We ran r²SCAN+D3(BJ)-ATM+SOC on D024 TiPt3 [P63/mmc] and found that its E_form is -0.90 eV per atom.

When cubic Na3GaH6 [Fm-3m, #225] is calculated with PBEsol+D3(BJ), the E_form is -0.07 eV per atom.

As measured, AlAs (F-43m) has a formation enthalpy of -27.8 kcal/mol (298 K). We ran DFT (LDA) on wurtzite AlAs [P63mc, #186] and found that its E_form is -0.47 eV per atom.

When monoclinic Cd3Zn3Se5Te [Cm, #8] is calculated with DFT-r2SCAN, the E_form is -0.74 eV per atom.

We ran PET-MAD-S 1.6 (machine-learned potential) on hexagonal TiNbCAs [P-6m2, #187] and found that its E_form is -0.94 eV per atom.

We ran DFT-PBEsol on Ca8Pd5AuZn2 [Fmm2] and found that its E_form is -0.58 eV per atom.

We ran WC on monoclinic Mg2TaN3 [C2/m, #12] (remark: doubtful: it includes the strain energy of another functional's geometry) and found that its E_form is -1.24 eV per atom.

When Ag4Au5Cu [P2/m] is calculated with MS-B86bl (remark: doubtful: it includes the strain energy of another functional's geometry), the E_form is -0.05 eV per atom.